DFT results

r2SCAN meta-GGA gives YPtZn₃ [Cmcm] a ⟨V_Bader⟩(Y) of 15.5 Å³, a ⟨V_Bader⟩(Pt) of 26.3 Å³ and a ⟨V_Bader⟩(Zn) of 16.0 Å³.
r2SCAN meta-GGA predicts that ZnAl₂ [Pnma] has a ⟨V_Bader⟩(Zn) of 17.0 Å³ and a ⟨V_Bader⟩(Al) of 14.9 Å³.
r2SCAN meta-GGA predicts that Zn₁₅Ga [P6̄m2] has a ⟨V_Bader⟩(Zn) of 14.6 Å³ and a ⟨V_Bader⟩(Ga) of 16.5 Å³.
r2SCAN meta-GGA predicts that Ca₄FeSn₈ [Pmm2] has a ⟨V_Bader⟩(Ca) of 15.0 Å³, a ⟨V_Bader⟩(Fe) of 17.3 Å³ and a ⟨V_Bader⟩(Sn) of 33.6 Å³.
r2SCAN meta-GGA predicts that ZnSc2S4 [Pnma] has a ⟨V_Bader⟩(Zn) of 12.9 Å³, a ⟨V_Bader⟩(Sc) of 10.2 Å³ and a ⟨V_Bader⟩(S) of 27.9 Å³.
r2SCAN+rVV10 gives NbBr₄ [C2/m] a ⟨V_Bader⟩(Nb) of 13.2 Å³ and a ⟨V_Bader⟩(Br) of 32.6 Å³.
r2SCAN+U+rVV10 predicts that Cu₃PdCl₈ [C2/m] has a ⟨V_Bader⟩(Cu) of 11.2 Å³, a ⟨V_Bader⟩(Pd) of 17.0 Å³ and a ⟨V_Bader⟩(Cl) of 26.5 Å³.
r2SCAN meta-GGA gives La2Rh2Sn [P4/mbm] a ⟨V_Bader⟩(La) of 21.2 Å³, a ⟨V_Bader⟩(Rh) of 23.1 Å³ and a ⟨V_Bader⟩(Sn) of 27.7 Å³.
r2SCAN meta-GGA predicts that Pb₃P₆O₆N₈ [P3̄] has a ⟨V_Bader⟩(Pb) of 21.1 Å³, a ⟨V_Bader⟩(P) of 3.2 Å³, a ⟨V_Bader⟩(O) of 14.4 Å³ and a ⟨V_Bader⟩(N) of 14.5 Å³.
r2SCAN meta-GGA predicts that Y₂GeO₅ [Pnma] has a ⟨V_Bader⟩(Y) of 12.4 Å³, a ⟨V_Bader⟩(Ge) of 7.3 Å³ and a ⟨V_Bader⟩(O) of 14.5 Å³.
r2SCAN+rVV10 gives C₁₄H₂₂I₂N₂O₄PtS₂ [P1̄] a ⟨V_Bader⟩(N) of 11.3 Å³, a ⟨V_Bader⟩(H) of 6.0 Å³, a ⟨V_Bader⟩(Pt) of 24.5 Å³, a ⟨V_Bader⟩(C) of 10.5 Å³, a ⟨V_Bader⟩(O) of 17.4 Å³ and a ⟨V_Bader⟩(S) of 16.9 Å³.
r2SCAN+U gives Ba₃La₇Cr₇Ti₃O₃₀ [P1] a ⟨V_Bader⟩(Ba) of 20.0 Å³, a ⟨V_Bader⟩(La) of 17.4 Å³, a ⟨V_Bader⟩(Cr) of 7.4 Å³, a ⟨V_Bader⟩(Ti) of 6.7 Å³ and a ⟨V_Bader⟩(O) of 11.6 Å³.
r2SCAN meta-GGA gives Sr₆AuSn₂ [P2₁/c] a ⟨V_Bader⟩(Sr) of 29.6 Å³, a ⟨V_Bader⟩(Au) of 47.8 Å³ and a ⟨V_Bader⟩(Sn) of 70.8 Å³.
r2SCAN meta-GGA predicts that Yb2Cu2In [P4/mbm] has a ⟨V_Bader⟩(Yb) of 17.0 Å³, a ⟨V_Bader⟩(Cu) of 20.8 Å³ and a ⟨V_Bader⟩(In) of 29.3 Å³.
r2SCAN+rVV10 gives K2Li2UTe4 [C2/m] a ⟨V_Bader⟩(K) of 23.1 Å³, a ⟨V_Bader⟩(Li) of 3.9 Å³, a ⟨V_Bader⟩(U) of 22.9 Å³ and a ⟨V_Bader⟩(Te) of 52.3 Å³.
r2SCAN meta-GGA predicts that MgAg₂Al [P4/mmm] has a ⟨V_Bader⟩(Mg) of 6.1 Å³, a ⟨V_Bader⟩(Ag) of 25.4 Å³ and a ⟨V_Bader⟩(Al) of 11.0 Å³.